First-principles data

wurtzite AlN with Li on 2.08% of the cation sites and Si on 4.17% of the cation sites, stress-free, one quasi-random Al45Si2LiN48 cell by r2SCAN+rVV10 => mean BEC of N perpendicular to c -2.52 e, mean Z*33 of N (3 ∥ c) -2.68 e
wurtzite GaN co-doped with Ca (4.17% of cation sites) and Ti (4.17% of cation sites), stress-free, one quasi-random Ga44Ca2Ti2N48 cell by r2SCAN+rVV10 => mean BEC of N perpendicular to c -2.67 e, mean Z*33 of N (3 ∥ c) -2.82 e
wurtzite AlN with Zn on 8.33% of the cation sites and Si on 8.33% of the cation sites, (0001) film at +3% biaxial strain, one quasi-random Al40Zn4Si4N48 cell by r2SCAN+rVV10 => mean BEC of N perpendicular to c -2.55 e, mean Z*33 of N (3 ∥ c) -2.73 e
wurtzite AlN co-doped with Ca (8.33% of cation sites) and Si (8.33% of cation sites), (0001) film at +1% biaxial strain, one quasi-random Al40Ca4Si4N48 cell by r2SCAN+rVV10 => mean BEC of N perpendicular to c -2.57 e, mean Z*33 of N (3 ∥ c) -2.71 e
wurtzite Al0.75Sc0.25N with Si on 6.25% of the cation sites and compensating vacancies on 2.08% of the cation sites, (0001) film at +2% biaxial strain, one quasi-random Al32Sc12Si3N48 cell by r2SCAN+rVV10 => mean BEC of N perpendicular to c -2.70 e, mean Z*33 of N (3 ∥ c) -2.90 e
wurtzite GaN with Mg on 25% of the cation sites and Sn on 25% of the cation sites, stress-free, one quasi-random Ga24Mg12Sn12N48 cell by r2SCAN+rVV10 => mean BEC of N perpendicular to c -2.61 e, mean Z*33 of N (3 ∥ c) -2.75 e
wurtzite-structure Ga0.75Sc0.25N with 2.08% of its cation sites occupied by Y, stress-free, one quasi-random Ga35Sc12YN48 cell by r2SCAN+rVV10 => mean BEC of N perpendicular to c -2.79 e, mean Z*33 of N (3 ∥ c) -2.93 e
wurtzite GaN co-doped with Ca (16.7% of cation sites) and Ti (16.7% of cation sites), (0001) film at +2% biaxial strain, one quasi-random Ga32Ca8Ti8N48 cell by r2SCAN+rVV10 => mean BEC of N perpendicular to c -2.80 e, mean Z*33 of N (3 ∥ c) -2.93 e
wurtzite AlN with Be on 12.5% of the cation sites and Ge on 12.5% of the cation sites, stress-free, one quasi-random Al36Be6Ge6N48 cell by r2SCAN+rVV10 => mean BEC of N perpendicular to c -2.52 e, mean Z*33 of N (3 ∥ c) -2.67 e
wurtzite GaN co-doped with Mg (4.17% of cation sites) and Hf (4.17% of cation sites), stress-free, one quasi-random Ga44Mg2Hf2N48 cell by r2SCAN+rVV10 => mean BEC of N perpendicular to c -2.65 e, mean Z*33 of N (3 ∥ c) -2.79 e
wurtzite AlN co-doped with Zn (4.17% of cation sites) and Ti (4.17% of cation sites), stress-free, one quasi-random Al44Zn2Ti2N48 cell by r2SCAN+rVV10 => mean BEC of N perpendicular to c -2.56 e, mean Z*33 of N (3 ∥ c) -2.73 e
wurtzite AlN with Be on 12.5% of the cation sites and Hf on 12.5% of the cation sites, stress-free, one quasi-random Al36Be6Hf6N48 cell by r2SCAN+rVV10 => mean BEC of N perpendicular to c -2.61 e, mean Z*33 of N (3 ∥ c) -2.84 e
wurtzite Al0.67Sc0.33N with Gd on 2.08% of the cation sites, stress-free, one quasi-random Al31Sc16GdN48 cell by r2SCAN+rVV10 => mean BEC of N perpendicular to c -2.78 e, mean Z*33 of N (3 ∥ c) -2.94 e
wurtzite GaN co-doped with Be (12.5% of cation sites) and Ti (12.5% of cation sites), stress-free, one quasi-random Ga36Be6Ti6N48 cell by r2SCAN+rVV10 => mean BEC of N perpendicular to c -2.69 e, mean Z*33 of N (3 ∥ c) -2.87 e
wurtzite Al0.67Sc0.33N with B on 8.33% of the cation sites, (0001) film at 0% biaxial strain, one quasi-random Al28Sc16B4N48 cell by r2SCAN+rVV10 => mean BEC of N perpendicular to c -2.78 e, mean Z*33 of N (3 ∥ c) -2.94 e
wurtzite AlN co-doped with Zn (8.33% of cation sites) and Ti (8.33% of cation sites), (0001) film at +3% biaxial strain, one quasi-random Al40Zn4Ti4N48 cell by r2SCAN+rVV10 => mean BEC of N perpendicular to c -2.61 e, mean Z*33 of N (3 ∥ c) -2.87 e
wurtzite-structure Al0.67Sc0.33N with 25% of its cation sites occupied by Ga, stress-free, one quasi-random Al20Sc16Ga12N48 cell by r2SCAN+rVV10 => mean BEC of N perpendicular to c -2.78 e, mean Z*33 of N (3 ∥ c) -2.93 e
Si/C co-substituted wurtzite Al0.75Sc0.25N (4.17% of cation sites Si, 4.17% of anion sites C), stress-free, one quasi-random Al34Sc12Si2C2N46 cell by r2SCAN+rVV10 => mean BEC of N perpendicular to c -2.74 e, mean Z*33 of N (3 ∥ c) -2.89 e, mean BEC of C perpendicular to c -2.49 e, mean Z*33 of C (3 ∥ c) -3.15 e
wurtzite-structure Ga0.75Sc0.25N with 12.5% of its cation sites occupied by Gd, stress-free, one quasi-random Ga30Sc12Gd6N48 cell by r2SCAN+rVV10 => mean BEC of N perpendicular to c -2.87 e, mean Z*33 of N (3 ∥ c) -3.05 e
wurtzite AlN co-doped with Zn (16.7% of cation sites) and Ta (8.33% of cation sites), stress-free, one quasi-random Al36Zn8Ta4N48 cell by r2SCAN+rVV10 => mean BEC of N perpendicular to c -2.58 e, mean Z*33 of N (3 ∥ c) -2.76 e
wurtzite GaN co-doped with Zn (12.5% of cation sites) and Si (12.5% of cation sites), stress-free, one quasi-random Ga36Zn6Si6N48 cell by r2SCAN+rVV10 => mean BEC of N perpendicular to c -2.62 e, mean Z*33 of N (3 ∥ c) -2.75 e
wurtzite GaN co-doped with Mg (16.7% of cation sites) and Ti (16.7% of cation sites), (0001) film at 0% biaxial strain, one quasi-random Ga32Mg8Ti8N48 cell by r2SCAN+rVV10 => mean BEC of N perpendicular to c -2.72 e, mean Z*33 of N (3 ∥ c) -2.87 e